{"formula": "amorphous oxide of In and Ga in the atomic ratio 3:1", "case": "O atom (bonded to 4 In; to 3 In without the defect; 3.65 Å from the defect) at an O vacancy (charge +2; the missing O was bonded to 3 In and 1 Ga; nearest metals In at 2.0 Å, In at 2.0 Å, Ga at 2.2 Å, In at 2.6 Å and Ga at 3.7 Å)", "xc": "r2SCAN", "remark": "such values missed their lab check; a learned potential made the glass; the sign means little, as η is near 1", "NQCC C_Q for ¹⁷O [MHz]": -1.66, "electric field gradient asymmetry parameter": 0.95}
{"formula": "HfSiO4", "sg": "I41/amd", "case": "Fe on Hf's site, in its lowest form at each charge", "xc": "r2SCAN", "remark": "not checked against measurements", "(-2/-1) charge transition level above the VBM [eV]": 3.61, "∂(ε(-1/-2) − E_VBM)/∂P [meV/GPa]": 40, "rate of change with pressure of EC − ET for the (-1/-2) level [meV/GPa]": -16}
{"formula": "hydroxylated alpha-phase Al2O3 (0001) with 15.3 × 10¹⁴ bridging OH groups per cm²", "case": "surface O atom (bonded to Al, and to W of the adsorbate; 0.7 Å above the adsorbate-free surface's top heavy atom) beside the adsorbed product of the step O-H* + WCl5 → O-WCl4* + HCl, coverage 0.73 per nm²", "xc": "HSE06 ΔSCF on r2SCAN+rVV10 geometries", "remark": "its lab check passed, but had no case like this; the product may have lower forms", "O 1s core-level binding energy (CLBE, from the surface's pre-adsorption vacuum level, aligned to one measured peak) [eV]": 536.25, "XPS chemical shift of O 1s from the substrate component [eV]": 2.09}
{"formula": "amorphous oxide of Ga and Zn in the atomic ratio 5:1", "case": "O atom (bonded to 3 Ga at 1.85 to 1.89 Å) (the 2nd highest in coupling of 4 such), defect-free, quenched sample 8", "xc": "HSE06 on r2SCAN geometries", "remark": "such values missed their lab check; a learned potential made the glass", "NQCC C_Q for ¹⁷O [MHz]": 5.99}
{"formula": "the reaction N2H4* → NH2NH* + H* on Mo(110) precovered with 2.7 N(CH3)2 per nm²", "case": "1.12 nm² cell", "xc": "harmonic transition-state theory on rev-vdW-DF2", "remark": "this method missed its lab check on clean surfaces' barriers; any barrier to entering the layer is left out", "log10 of the reactive uptake coefficient at 300 °C, excluding site blocking by the layer": 0.0}
{"formula": "amorphous In-Ga-Zn oxide (In:Ga:Zn = 1:1:2)", "case": "O atom (neighbours Ga at 1.92 Å (which has 4 O), Zn at 1.97 Å (4 O), Zn at 1.99 Å (4 O), Zn at 2.05 Å (4 O); 2.48 Å from the defect) at an O vacancy (charge +2; the missing O was bonded to 1 In and 3 Zn; nearest metals Zn at 2.0 Å, Zn at 2.0 Å, Zn at 2.3 Å, In at 2.4 Å and In at 3.3 Å)", "xc": "r2SCAN with half a core hole", "remark": "such values missed their lab check; a learned potential made the glass; includes a lasting rearrangement of the glass", "O K-edge XAS onset shift vs. the same atom in the defect-free structure [eV]": -0.09, "O K-edge NEXAFS centroid shift referenced to the same atom without the defect [eV]": -0.25}
{"formula": "reaction Hf(N(CH3)2)2(Cp)* → Hf(N(CH3)2)(Cp)* + N(CH3)2* on Si-terminated HfSi(210) (axes b < c < a)", "xc": "rev-vdW-DF2", "length of the breaking Hf-N bond in the transition state [Å]": 3.20, "ν_imag of the transition state (magnitude, slab frozen) [1/cm]": 81, "net atomic Bader charges summed over the adsorbate in the transition state [e]": -0.12, "ΔZPE‡ (forward) [eV]": -0.05}
{"formula": "the gas-phase oxidative addition Ru(CH2CHCHCH2)(CO)2 + HBr → RuH(CH2CHCHCH2)Br(CO)2", "xc": "r2SCAN-D4//ωB97X-D3(BJ)", "remark": "the same calculation in ωB97M-V missed its lab check on transition metals' reaction enthalpies; a species has a lower, rearranged form", "enthalpy of reaction at 298 K [kJ mol⁻¹]": -119.6}
{"formula": "amorphous oxide of In and Zn in the atomic ratio 2:1", "case": "Zn atom (bonded to 4 O; 2.44 Å from the defect) at interstitial H (charge +1; as a hydroxyl; nearest metals Zn at 2.4 Å, In at 2.5 Å, Zn at 2.5 Å, In at 2.9 Å and Zn at 3.1 Å)", "xc": "LAK on r2SCAN geometries", "remark": "such values missed their lab check; a learned potential made the glass", "nuclear quadrupole coupling constant C_Q of ⁶⁷Zn [MHz]": 16.9}
{"formula": "fluorinated anatase-phase TiO2(001) with 4.7 nm⁻² of terminal F, after replacing 4.7 nm⁻² O by 2 F each", "case": "reaction O(surface) + 2 HF(g) → 2 F(surface) + H2O(g), 1.28 nm² cell", "xc": "r2SCAN+rVV10", "remark": "not checked against measurements; a rebuilt layer, which a real surface needn't reach", "average reaction energy from zero to this coverage [eV]": -1.51, "mean differential reaction energy over the coverage step from 3.1 per nm² to this coverage [eV]": -1.48}
{"formula": "Si2Cl6(ads) → SiCl2SiCl3(ads) + Cl(ads) on TiSi2(111) (C54 phase, Si termination, F precoverage 13.2 nm⁻²)", "case": "1.36 nm² cell", "xc": "rev-vdW-DF2", "remark": "this method missed its lab check on clean surfaces' barriers; the layer has a lower arrangement that the search missed; the surface itself rearranges; counts from the reactant's rearranged layer; the top may be too high, as its layer is in a higher form than the reactant's; the search may have missed a lower arrangement of the layer; may include a further rebuilding of the surface; the layer is metastable; the barrier may be too low, as DFT didn't follow the whole path", "apparent activation barrier, referenced to the gas-phase reactant [eV]": 0.86}
{"formula": "one chlorine atom introduced into the amorphous W2C structure", "case": "mean over cells, without zero-point energy", "xc": "RPBE on rescaled r2SCAN geometries", "remark": "not checked against measurements; the glass itself settled at a saddle, which makes this unsure; for H in metallic glasses such barriers are mostly above the measured ones; a learned potential made the glass", "Ea,perm (per atom, vs. Cl2 gas) [eV]": 5.49}
{"formula": "alpha-quartz silica", "case": "Re replacing Si, charge +1, spin 1, about C2 symmetry, nucleus: Re with 4 O at 1.82 to 1.83 Å, part of the defect and with the most spin", "xc": "HSE06", "net unpaired spin inside the atomic Voronoi polyhedron [electrons]": 1.361, "l = 0 projected spin population in the atom's PAW sphere [electrons]": 0.013, "p-orbital spin population in the atom's PAW sphere [electrons]": -0.003, "integrated d spin density inside the atomic PAW sphere [electrons]": 1.407}
{"formula": "C-type scandium oxide", "case": "defect pair of N replacing O and H in an interstitial position, in its lowest form at each charge", "xc": "HSE06", "remark": "the pair may not be bound; the supercell may bias an open shell's anisotropy; not checked against measurements", "min eig(Pij), elastic dipole tensor, q = +3, EF − E_VBM = 0 (positive for expansion) [eV]": 5.7, "middle principal elastic dipole moment at charge +3, Fermi level at VBM (sign convention: positive expands the crystal) [eV]": 11.2, "largest eigenvalue of the defect force-dipole tensor at charge +3, with the Fermi level at the valence band edge (positive when the defect expands the lattice) [eV]": 17.2}
{"formula": "Zn-doped GaAlAs2 (P-4m2, 6.25% of Al sites substituted, 6.8×10²⁰ cm⁻³)", "case": "ordered alloy, periodic array of neutral dopants, at the undoped r2SCAN lattice, no spin-orbit coupling", "xc": "LAK on r2SCAN geometries", "remark": "not checked against measurements", "E_VBM − EF (pristine host, rigid bands, equal hole concentration) [eV]": 0.185, "electronic density of states at EF from the undoped band structure, held rigid with the same number of valence band holes [per eV per cm³]": 5.9e+21}
{"formula": "H interstitial near the interface of SiO2 on the (0001) and (000-1) faces of 4H-SiC, model 3", "case": "4.7 Å into the 4H-SiC from interface 2, the C face, (000-1), of 4H-SiC against SiO2, bonded to 1 C at charge +1, bonded to 3 Si at charge -1", "xc": "HSE06", "remark": "one site in one model", "total spin moment in charge state 0 [μ_B]": 1, "Q(H) from IAO analysis, charge state 0 [e]": 0.01, "largest Hirshfeld atomic magnetic moment, on H, in charge state 0 [μ_B]": 0.27}
{"formula": "the gas-phase protolysis Hf(CH3O)2(NH2)2 + NH3 → Hf(CH3O)(NH2)3 + CH3OH", "xc": "ωB97M-V//ωB97X-D3(BJ)", "remark": "this method missed its lab check on activation energies; the saddle lies below the separated products", "activation enthalpy ΔH‡ at 298 K for the singlet pathway from isolated reactants [kJ mol⁻¹]": 18.9}
{"formula": "heavily Sb-doped diamond (Fd-3m, doping concentration 2.8 × 10²¹ cm⁻³, 1.56% of C lattice sites)", "case": "periodic array of neutral dopants, at the undoped r2SCAN lattice, no spin-orbit coupling", "xc": "HSE06 on r2SCAN geometries", "remark": "not checked against measurements", "Fermi level relative to the conduction band minimum of the undoped host at the same electron concentration with a jellium background [eV]": 0.442}
{"formula": "tetragonal strontium titanate", "sg": "#140", "case": "defect pair of Al replacing Ti and an O monovacancy, charge +2, spin 1/2, on the O site with 4 Sr and 2 Ti at a mean 2.49 Å, about C1 symmetry, nucleus: Sr with 11 O at 2.63 to 2.88 Å, 2.78 Å from the atom with the most spin, mean of 2 alike", "xc": "PBEsol on HSE06 geometries", "remark": "some of the distortion may be the host's own; the isotropic part lacks core polarization", "a_iso(⁸⁷Sr) [MHz]": 1.10, "axial hyperfine constant b(⁸⁷Sr) (with A∥ = a + 2b) [MHz]": -0.25}
{"formula": "hydrolytic cleavage of the silicon–oxygen bond of the SiO2 model compound Si(OSiH3)F2-OSiH3 by H2O in an aqueous medium", "case": "4 further explicit waters, in pure water, an alternative to the lowest path found, associative path", "xc": "PBE0-D3(BJ)/SMD//B3LYP-D4", "remark": "this method missed its lab check", "effective activation Gibbs energy at 25 °C (maximum rise above the lowest preceding minimum, reactants included) [kJ mol⁻¹]": 53.3}
{"formula": "the aqueous oxidation of the Ge-Si bond of GeH2F-SiH3 (a cluster model of SiGe) by HO2⁻", "case": "3 further explicit waters, etchant at 1 mol/L, multistep oxidation", "xc": "r2SCAN-D4/SMD//B3LYP-D4", "remark": "this method missed its lab check; no saddle was found, so a constrained structure stands in for it", "ΔG‡ for Ge-Si bond cleavage via TS3 measured from the separated reactants at 25 °C [kJ mol⁻¹]": 6.0}
{"formula": "Si nitride Si-N bond cleavage by HF2⁻ (Si(NH2)2F-NHSiH3 cluster, aqueous phase)", "case": "6 further explicit waters, etchant at 1 mol/L, associative path", "xc": "ωB97M-V/SMD//B3LYP-D4", "remark": "this method missed its lab check; the change with temperature is unreliable; probably overstates the barrier, as another protonated group would leave first; another path, with a much lower barrier, may be taken instead; ωB97M-V's Si-N barriers are far below those from measured etch rates", "effective activation Gibbs energy at 80 °C (maximum rise above the lowest preceding minimum, reactants and off-path minima included) [kJ mol⁻¹]": 57.9}
{"formula": "wurtzite GaN", "sg": "P63mc", "case": "Mn on Ga's site next to P on N's site, in its lowest form at each charge", "xc": "DD-r2SCAN", "remark": "not checked against measurements", "relaxation volume in charge state 0 [Å3]": 14.4, "slope of the defect formation energy versus biaxial strain in the (001) plane (tensile positive) for charge state 0 [meV/%]": -403, "strain derivative of the defect formation energy under uniaxial tension along [100], charge state 0 [meV/%]": -136}
{"formula": "threefold-coordinated Ge atom with one dangling bond and three Ge neighbours, near the interface between GeO2 and Ge(001)", "case": "1.5 Å into the Ge from interface 2, total charge 0, reaction: Ge• + HCl → Ge-Cl + H", "xc": "HSE06", "remark": "one path at one site in one model; the released atom ends up bonded, not free; an end point may not be fully relaxed; not checked against measurements", "final-state energy, EFS, with the bare neutral dangling bond and HCl in the gas phase as the energy zero [eV]": 1.42}